With r²SCAN molecular dynamics, we obtain for the recoil ejection of HfCl(OH2) from the surface of amorphous HfO2 with 6.7 OH per nm², then modified (added HCl: 3.3 per nm²) (kick along the outward normal to the group fragment of 1 Hf, 1 Cl, 1 O and 2 H as a whole, which has 5 Hf-O bonds to the surface and whose Hf lies 2.37 Å below the highest atom, 1.19 nm² cell at 0 K, one trajectory after a recoil of 11.6 eV) (remark: may be off, as the trajectory didn't conserve energy well; a learned potential made the glass) a gain in potential energy (at 17.8 fs) of 1.73 eV, a gain in potential energy (at 37.3 fs) of 3.82 eV, a gain in potential energy (at 61.3 fs) of 5.74 eV, a gain in potential energy (at 94.3 fs) of 7.04 eV, a gain in potential energy (at 140.8 fs) of 7.72 eV and a gain in potential energy (at 206.8 fs) of 8.35 eV.
With r²SCAN molecular dynamics, we obtain for the recoil ejection of H from the surface of H-passivated Si(110) (initially one H per top-layer Si) with HF added at a coverage of 4.8 nm⁻² (4.338 eV H recoil perpendicular to and away from the surface, site 0.05 Å below the outermost atom, 1 H–Si surface bond, cell area 1.25 nm², 0 K, one run) a gain in potential energy (at 1.93 fs) of 0.81 eV, a gain in potential energy (at 4.21 fs) of 2.15 eV, a gain in potential energy (at 7.24 fs) of 3.10 eV, a gain in potential energy (at 11.22 fs) of 3.52 eV and a gain in potential energy (at 17.9 fs) of 3.77 eV.
With r²SCAN molecular dynamics, we obtain for one impact of a neutral 50 eV Ar atom on reconstructed F-terminated a-SiO2 surface (polar angle 30° from the surface normal, flight line 1.24 Å from O 2.6 Å down from the top and 1.90 Å from Si 4.0 Å down from the top, slab temperature 0 K, depth = distance below the highest host atom, negative if above) (remark: one trajectory, not a mean; a learned potential made the glass) a gain in potential energy (at 0.8 fs) of -0.02 eV, a gain in potential energy (at 5 fs) of 0.03 eV, a gain in potential energy (at 9.2 fs) of 0.23 eV, a gain in potential energy (at 13.4 fs) of 0.60 eV, a gain in potential energy (at 17.6 fs) of 0.96 eV and a gain in potential energy (at 21.9 fs) of 1.83 eV.
With r²SCAN molecular dynamics, we obtain for one impact of a neutral 25 eV Ne atom on restructured a-Si3N4 with NH2 and NH (normal impact, aimed 0.1 Å from the top Si atom, perpendicular distances of the path 0.60 Å to H 0.7 Å above the top and 0.66 Å to N level with the top, slab temperature 0 K, depth zero at the host's highest atom, positive into the slab, negative above) (remark: one trajectory, not a mean; a learned potential made the glass) a gain in potential energy (at 0.8 fs) of 0.01 eV, a gain in potential energy (at 5 fs) of 0.04 eV, a gain in potential energy (at 9.3 fs) of 0.66 eV, a gain in potential energy (at 13.6 fs) of 4.56 eV, a gain in potential energy (at 17.8 fs) of 8.71 eV and a gain in potential energy (at 19.7 fs) of 8.73 eV.